First-principles data

AlPt4Ge3 [Pm] by PET-OMAD-S (machine-learned potential) (remark: doubtful: the cell and its end members may not have kept one structure) → formation energy referenced to the Pnma phases of PtGe and PtAl -10.57 meV atom⁻¹